DFT results

OH-terminated α-cristobalite SiO₂(101), 4.9 single SiOH/nm², reaction O-SiMe2(NMe2)* + H → O-SiMe2(NMeCH2)* + H2 (hydrogen abstraction by a radical; following O-H* + SiMe2(NMe2)2 → O-SiMe2(NMe2)* + HNMe2; the grafted Si is bonded to one O of the surface), surface cell area 1.63 nm²
functional: ωB97M-V//r2SCAN+rVV10 with a CCSD(T) cluster correction
remark: not checked against measurements
activation barrier from the adsorbed state: 0.28 eV
transition-state energy relative to the separated reactants: 0.36 eV
reverse barrier height with respect to the products in their adsorbed state: 0.74 eV
overall reaction barrier, maximum energy rise from any state to a subsequent state, including product desorption: 0.36 eV

gas-phase ion-pair formation e⁻ + MoO2(OMe)2 → MoO2(OMe)⁻ + OCH3⁺ (rearranged) + e⁻
functional: B2GP-PLYP-D3(BJ)//ωB97X-D3(BJ)
remark: not checked against measurements
thermodynamic threshold energy at 0 K: 9.76 eV

wurtzite GaN doped with 8.33% Er on the cation sites, zero pressure, one Ga₄₄Er₄N₄₈ SQS
functional: DFT (LDA)
remark: the same calculation in r2SCAN+rVV10 missed its lab check
ε∞ (E ⊥ c): 5.87
high-frequency relative permittivity ε∞ along c: 6.04

wurtzite Al₀.₆₇Sc₀.₃₃N doped with 16.7% B on the cation sites, (0001)-oriented film at -2% biaxial strain, single Al₂₄Sc₁₆B₈N₄₈ special quasirandom structure, lowest unconstrained polarization-switching path found for 48 formula units
functional: r2SCAN+rVV10
volume per cation at the transition state: 21.53 Å³
c/a at the transition state: 1.585
theoretical band gap (at the transition state): 2.53 eV

pre-reactive complex for MoCl₅ + Si(OH)(NH₂)₃ → Mo(OSi(NH₂)₃)Cl₄ + HCl (gas phase), doublet; second reactant: a molecular model of a silanol on nitride; surface modeled: silicon nitride
functional: r2SCAN-D4//ωB97X-D3(BJ)
remark: not checked against measurements
H(298 K) − ΣH(free reactants, 298 K): -76.5 kJ mol⁻¹

Ti-doped monoclinic HfO₂ (P21/c) with 6.25% of cation sites substituted, epitaxially strained to the (111) plane of the polar phase at +2% biaxial strain, in its own lowest-energy orientation, single Hf₃₀Ti₂O₆₄ SQS
functional: DFT (LDA)
remark: not checked against measurements
film energy relative to the polar orthorhombic phase (Pca2_1) film: -18.9 meV per formula unit

HBr/anatase-TiO₂(101) (coverage 7.8 nm⁻², clean starting surface), removal of one surface atom as H2O(g), surface unit cell of 1.16 nm²
functional: rev-vdW-DF2//r2SCAN+rVV10
remark: not checked against measurements; a rebuilt layer, which a real surface needn't reach; an upper bound
E_removal (easiest site found, any ligands from the surface): 0.67 eV

C at the Σ7 (111) twist grain boundary in fcc Cu, interstitial solute, N/A = 0.86 nm⁻²
functional: PBEsol + Landauer transport
remark: the same calculation in r2SCAN missed its lab check on pure metals' clean boundaries; the solute changed the boundary's structure; may not be converged
ΔRA relative to the clean boundary: 0.065 fΩ m²
specific resistance: 0.171 fΩ m²
mean probability of electron backscattering at the interface: 16.0 %
specific Landauer conductance (per unit area): 0.9364 ×10¹⁵ S/m²

pristine GaAs(110), C atom (in C2H5; bonded to 2 H and C, and to Ga of the surface) of reacted ZnEt2 (split into C2H5Zn (on As) and C2H5 (on Ga)), areal coverage of 0.74 per square nanometer
functional: PBEsol ΔSCF on r2SCAN+rVV10 geometries
remark: its lab check passed, but had no case like this; other products may be lower
C 1s binding energy (referenced to the vacuum level of the adsorbate-free surface, calibrated to one measured line): 288.23 eV

clean a-InGaZnO₄ slab, reaction MoO2Cl2 → MoO2Cl* + Cl* (dissociative adsorption), 1.16 nm² surface cell
functional: HSE06-D3(BJ)//r2SCAN+rVV10
remark: r2SCAN+rVV10 missed its lab check on barriers; one patch of a glass that a learned potential made
Ea (from the adsorbed state): 0.59 eV
transition-state energy relative to the separated reactants: -2.39 eV
reverse barrier: 0.19 eV

silicon (111) surface with one Si–H bond per top-layer atom, reaction Si-H* + InMe3 → Si-InMe2* + CH4 (ligand exchange on a hydrogen-ended surface), 1.15 nm² surface cell
functional: r2SCAN+rVV10
remark: not checked against measurements
Ea (from the adsorbed state): 1.08 eV
transition-state energy relative to the separated reactants: 0.67 eV
back-reaction barrier from the surface-bound products: 2.09 eV
effective barrier with desorption included (largest climb from any state to a later one along the reaction path): 1.08 eV

Ce-substituted β-Ga₂O₃ (C2/m, Ce on Ga sites, Ce/(Ce+Ga) = 8.33 at.%, 3.2×10²¹ cm⁻³), uncharged dopants in a regular array, each next to 6 oxygen atoms, r2SCAN lattice as before doping, SOC ignored
functional: LAK on r2SCAN geometries
remark: not checked against measurements; dopant states pin the Fermi level, so the carrier count is an estimate; the valence band edge is ill-defined
mean energy of the minority-spin Ce f level in the conduction band (above the valence band edge): 6.39 eV
bottom of the minority-spin Ce f level in the conduction band (above the valence band edge): 5.96 eV
top of the minority-spin Ce f level in the conduction band (above the valence band edge): 7.27 eV
filling of the minority-spin Ce f level in the conduction band: 0.0 %
share on Ce of the minority-spin Ce f level in the conduction band: 82 %

Pca2₁ ZrO₂ with Y on 6.25% and Ta on 6.25% of the cation sites, film orientation (001), biaxial strain 0%, one Zr₂₈Y₂Ta₂O₆₄ SQS, switching path: uniform, polar ↔ spacer layer swap
functional: r2SCAN+rVV10
volume per cation at the transition state: 34.09 Å³
theoretical band gap (at the transition state): 4.40 eV

gas-phase reaction HfCpCl3 + SiH(OSiH3)3 → Hf(Si(OSiH3)3)CpCl2 + HCl, second reactant: a molecular model of a hydride; surface modeled: silica
functional: ωB97X-D3(BJ)
bond length r(Hf–Cl) (reactant 1, reacting bond): 2.35 Å
first-reactant Mayer bond order for the Hf–Cl bond that undergoes reaction: 1.10
net charge on the Hf atom in reactant 1 by Hirshfeld partitioning: 0.56 e
length of the hydrogen–silicon bond that reacts in the second reactant: 1.47 Å
Mayer bond order of the reacting H-Si bond in the second reactant: 0.97

gas-phase dissociation Se(iPr)2⁺ → Se(iPr)⁺ + iPr
functional: ωB97M-V//ωB97X-D3(BJ)
remark: not checked against measurements
dissociation energy at 0 K: 3.19 eV

hydroxylated m-ZrO₂(1̄11) with 4.5 bridging OH/nm², Mo(C6H6)2 adsorbed, 1.33 nm² surface unit cell
functional: transition-state theory on rev-vdW-DF2//r2SCAN+rVV10
remark: not checked against measurements; a structure isn't fully relaxed
Arrhenius activation energy for molecular desorption (250 °C): 0.62 eV
log10 of the first-order rate constant for molecular desorption in s⁻¹ at 150 °C: 9.0
log10 of the first-order rate constant for molecular desorption in s⁻¹ at 250 °C: 10.4
log10 of the first-order rate constant for molecular desorption in s⁻¹ at 350 °C: 11.4
log10 of the first-order rate constant for molecular desorption in s⁻¹ at 450 °C: 12.0

BaIrIn₂ (space group Cmcm), r²SCAN geometry, a < c < b setting
functional: LAK + Boltzmann transport with a constant mean free path
remark: the same calculation in r2SCAN missed its lab check; so anisotropic that a polycrystal's value can lie far from the mean
apparent carrier concentration from the magnitude of the mean Hall coefficient at 295 K: 2.66 ×10²² cm⁻³
ratio of Hall mobility to mean free path (in nm) at 295 K: 1.09 cm2/V·s

clean (0001)-oriented α-Al₂O₃ surface, surface O atom (bonded to 2 Al, and to Hf of the adsorbate; 0.1 Å above the adsorbate-free surface's top heavy atom) beside the adsorbed product of the step HfCl4 → HfCl3* + Cl*, areal coverage of 0.73 per square nanometer
functional: HSE06 ΔSCF on r2SCAN+rVV10 geometries
remark: its lab check passed, but had no case like this; the product may have lower forms
O 1s binding energy (referenced to the vacuum level of the adsorbate-free surface, calibrated to one measured line): 535.24 eV
O 1s binding energy shift relative to the substrate peak: 0.01 eV

CH₃C(CH)C(CH₂)CH₃* → CH₃C(C)C(CH₂)CH₃* + H* on Ru(101̄5)
functional: harmonic transition-state theory on RPBE//rev-vdW-DF2
log10(k1/s⁻¹), forward step, T = 200 °C: 11.9
log10(k1/s⁻¹), forward step, T = 300 °C: 12.2
log10(k1/s⁻¹), forward step, T = 400 °C: 12.4
common logarithm of the rate constant of the back reaction in s⁻¹ per site, at 300 °C and unit coverages: 5.4

Mo (space group Im3̄m), tensile axis ∥ [221], all other σij = 0
functional: DFT-r2SCAN
remark: past the first instability in r2SCAN
spacing of the Mo-Mo neighbours stretched most by the load at 22.5% strain in tension: 3.341 Å
spacing of the Mo-Mo neighbours stretched most by the load at 25% strain in tension: 3.413 Å
spacing of the Mo-Mo neighbours stretched most by the load at 27.5% strain in tension: 3.488 Å

Si(001)-(2×1) with H on the surrounding sites and one As atom in the nearest non-bonded equivalent top-layer site, reaction Cl* + H* → HCl(g) (recombinative desorption) at neighbouring atoms of two dimers in one row (Si-Cl and Si-H), As site unoccupied by H, 2.36 nm² periodic cell
functional: rev-vdW-DF2//r2SCAN+rVV10
remark: r2SCAN+rVV10 missed its lab check on barriers
activation energy Ea: 2.74 eV
reverse barrier height with respect to the products in their adsorbed state: -0.09 eV
overall reaction barrier, maximum energy rise from any state to a subsequent state, including product desorption: 3.09 eV

single Ru adatom on the Ir(100) surface
functional: transition-state theory on r2SCAN+rVV10
remark: this method missed its lab check on barriers
single-path hopping rate in the most favorable direction at 25 °C: 7.2e-08 s⁻¹
single-path hopping rate in the most favorable direction at 100 °C: 0.00063 s⁻¹
single-path hopping rate in the most favorable direction at 250 °C: 20 s⁻¹
single-path hopping rate in the most favorable direction at 400 °C: 6100 s⁻¹

perovskite compound BaSnO₃, (110) film at +2% biaxial strain, space group Cmmm
functional: r2SCAN+rVV10
remark: not checked against measurements
normalised weight w_O at the valence band edge: 0.99
tin character of the conduction-band-edge states: 0.71
oxygen character of the conduction-band-edge states: 0.29

V_O defect in the interface region of a-Al₂O₃ on a-InGa₃Zn₂O₈, at a depth of 1.2 Å in amorphous Al₂O₃ from interface 1, with 2 Al and 1 Ga nearest neighbors, EF = E_VBM of a-InGa₃Zn₂O₈, relative to molecular O₂
functional: HISS
remark: one site in one model; not checked against measurements
E_form(q = 0): 5.59 eV

gaseous MgH(OH), name: hydrido(hydroxo)magnesium
functional: B2GP-PLYP-D3(BJ)//ωB97X-D3(BJ)
remark: not checked against measurements
VIE: 10.56 eV
first adiabatic ionization energy (cation relaxes to a rearranged structure): 7.21 eV
adiabatic electron affinity: 0.13 eV
anion vertical detachment energy: 0.65 eV

amorphous multicomponent oxide with In, Ga and Zn cations in a mole ratio of 2:1:1, O atom (bonded to 1 In and 2 Ga; 3.84 Å from the defect) at interstitial H (charge +1; as a hydroxyl; nearest metals In at 2.4 Å, In at 2.5 Å, Ga at 2.6 Å, In at 2.8 Å and In at 3.0 Å)
functional: HSE06 on r2SCAN geometries
remark: such values missed their lab check; a learned potential made the glass
¹⁷O NMR quadrupolar coupling parameter C_Q: 5.03 MHz

Ta (space group Im3̄m), shear plane (112), shear direction [1̄1̄1], constant isotropic confining pressure 4 GPa, all other stresses relaxed, stress and strain zeroed after pressurization
functional: DFT-r2SCAN
remark: not checked against measurements; in r2SCAN an instability sets in before the peak
ideal shear strength τ_max (first peak of true stress vs. strain): 6.62 GPa
γ_eng at τ_peak: 19.3 %

amorphous multicomponent oxide with In, Ga and Zn cations in a mole ratio of 1:3:2, In atom (neighbours O at 2.04, 2.09, 2.10, 2.19 and 2.28 Å; nearest metal Ga at 3.10 Å; 5.02 Å from the defect) at an O vacancy holding one H (charge 0; as H on metal; the missing O was bonded to 3 Ga; nearest metals Ga at 1.8 Å, Ga at 1.8 Å, Ga at 2.0 Å, Ga at 3.5 Å and Zn at 3.5 Å)
functional: LAK on r2SCAN geometries
remark: not checked against measurements; a learned potential made the glass; it may ionize in a larger cell; the isotropic part lacks core polarization; this form is never the stable one in HSE06
¹¹⁵In isotropic hyperfine coupling constant: 182 MHz
smallest-magnitude principal value of the ¹¹⁵In hyperfine tensor: 178 MHz
intermediate-magnitude principal value of the ¹¹⁵In hyperfine tensor: 179 MHz
¹¹⁵In A-tensor principal value (largest by absolute value): 189 MHz

aqueous Si(OH)₃-OSi(OH)₃ + OH⁻ reaction (Si–O cleavage, SiO₂ cluster model), 2 additional explicit H₂O, etchant at 1 mol L⁻¹, associative reaction path
functional: r2SCAN-D4/SMD//B3LYP-D4
remark: this method missed its lab check; the change with temperature is unreliable
log₁₀(k_TST/s⁻¹) per bond (80 °C, [etchant] = 1 M): 5.9

HNEtMe adsorbed on bare W(110), coverage 0.88 per nm², intact
functional: vdW-DF2
shortest adsorbate–surface N–W distance: 2.46 Å

reactant complex of the gas-phase reaction RuCp2 + Si(OH)4 → Ru(OSi(OH)3)Cp + CpH, singlet; second reactant: a molecular model of a silanol, in a model with no Si-H; surface modeled: silica
functional: PW6B95-D3(BJ)//ωB97X-D3(BJ)
remark: not checked against measurements
H(298 K) − ΣH(free reactants, 298 K): -31.8 kJ mol⁻¹

free-standing (101) slab of polar orthorhombic (Pca21) Hf₀.₅Zr₀.₅O₂ with 8 cation layers, [001] polar axis, Hf and Zr on alternating atomic planes, H₂O adsorbed on both surfaces at 3 per 37 Å² each
functional: r2SCAN+rVV10
remark: not checked against measurements; it may have no barrier to the lower form; only metastable
layer-averaged cation Bader charge (cation layer 1, numbered from the positive face of the polarisation): 2.68 e
layer-averaged cation Bader charge (cation layer 2, numbered from the positive face of the polarisation): 2.66 e
layer-averaged cation Bader charge (cation layer 3, numbered from the positive face of the polarisation): 2.67 e
layer-averaged cation Bader charge (cation layer 4, numbered from the positive face of the polarisation): 2.67 e
layer-averaged cation Bader charge (cation layer 5, numbered from the positive face of the polarisation): 2.68 e
layer-averaged cation Bader charge (cation layer 6, numbered from the positive face of the polarisation): 2.67 e